Calculated properties

GaIr5Ti6 in C2/m by r²SCAN => shear modulus 85.0 GPa, Young's modulus 225 GPa, Poisson ratio 0.33, density 12.2 g/cm³, hydrostatic bulk modulus 216 GPa, universal anisotropy index 0.58